| crystal | symmetry | case | functional | remark | result |
|---|---|---|---|---|---|
| In4Sb3As | Cm | - | SCAN | doubtful: it includes the strain energy of another functional's geometry | energy of formation -0.18 eV per atom |
| tantalum niobium antimonide (TaNbSb4) | P2/m | 1 + 1 superlattice | PBEsol | - | density 9.503 g/cm³; mean distance to the nearest neighbour 2.840 Å; lattice constant a 8.297 Å; lattice constant b 3.628 Å; lattice constant c 9.376 Å; β of the conventional cell 109.6 ° |